Calculated properties

LaRu2B2, thin film exposing the (010) face, thickness ~9 Å, Ce replacing the outermost La atoms / PBEsol / mean distance to the nearest neighbour 2.180 Å / height between the outermost atoms 7.501 Å / distance from a replaced site to the nearest atom of the rest of the film 2.765 Å
ScZrSi in No. 129, neutral missing Si atom, 24-atom host supercell / PBEsol / density of states within about 0.4 eV of the Fermi level 0.904 states/eV per atom
AgSnCl3 in No. 148 / MGGAC / mean electron mass 0.72 m_e
SnGe6Se3S2Te2 in Imm2 / GW (G₀W₀@r²SCAN) (remark: doubtful: the gap is so narrow that the bands may be crossed or inverted) / computed band gap 0.12 eV
Sc3CF3 in R-3, sheet, 1 layer / r²SCAN+D3(BJ)-ATM / work function 3.28 eV
platinum ditelluride in No. 12 / r²SCAN+D3(BJ) / density of states within about 0.2 eV of the Fermi level 0.244 states/eV per atom / mean Fermi velocity 5.317 10⁵ m/s
MoPt3 in No. 47, (110) facet, 9.0 Å thick / r²SCAN+SOC / density of states within about 0.2 eV of the Fermi level 0.886 states/eV per atom
Cs2GeBr6 in No. 225, (110) facet, 7.5 Å thick / HSE06 / computed band gap 2.50 eV
Lu4Al3GaC4 in No. 8 / r2SCAN / bulk modulus 114 GPa
Sr5LuO12 in P1, middle pair / PBEsol / shortest distance between the two Lu atoms 3.660 Å
Sr3CaF8 in I4/mmm, Ag substituting for Ca, 1 in 4 / PBEsol / computed widest gap near the Fermi level 5.283 eV / computed gap between filled and empty levels 0.000 eV
Al3Ga2NP4 in No. 1 / HSE06 / volume 17.9 Å³/atom
Ti12Ir2CuNi in No. 202 / SCAN+rVV10 / density of states within about 0.4 eV of the Fermi level 1.235 states/eV per atom
ordered In0.6Ga0.4N in No. 44, neutral In antisite on the Ga site, 30-atom host supercell / HSE06 / computed widest gap near the Fermi level 1.138 eV / computed gap between filled and empty levels 1.138 eV
TiGeO4 in No. 12 / r2SCAN / energy of formation -2.52 eV/atom
PtNi5Se8 in No. 119, neutral missing Ni atom (4-fold site), 28-atom supercell, referenced to the pure elements / r2SCAN / defect formation energy 0.74 eV
Mg2Cd2HgS5 in Cm, (010) surface, 4.1 Å film / r2SCAN / surface energy 0.43 J/m2
fcc cobalt, substitutional Zr, sublattice concentration 1/27 / PBEsol / lattice constant a 3.503 Å / mean distance from the doped site to its 12 nearest neighbours 2.560 Å / change in volume per atom 3.137 %
ZnAs2F12 in No. 2 / PET-MAD-S 1.6+D3(BJ) (machine-learned potential) / volume 12.0 Å³/atom
YPSe in No. 8, S replacing P (site 1 of 2), sublattice concentration 1/10 / r2SCAN / lattice constant a 5.542 Å / lattice constant b 17.28 Å / lattice constant c 3.852 Å / mean distance from the doped site to its 2 nearest neighbours 2.517 Å / change in volume per atom 1.761 %
Hf5C4N, thin film exposing the (100) face, ~11 Å thick ({310} of the parent cubic lattice), outermost C replaced by B / PBEsol / density of states within about 0.2 eV of the Fermi level 0.254 states/eV per atom
Hf5In2, thin film exposing the (100) face, ~13 Å thick ({211} of the parent cubic lattice), outermost Hf replaced by Nb / HSEsol+SOC / computed band gap 0.00 eV
CaCo2Si2 in No. 139, (100) facet, 9.6 Å thick / HSEsol (remark: doubtful: it includes the strain energy of another functional's geometry) / surface energy 2.21 J/m2
CsInBr3 in No. 148 / LDA / mean electron mass 0.24 m_e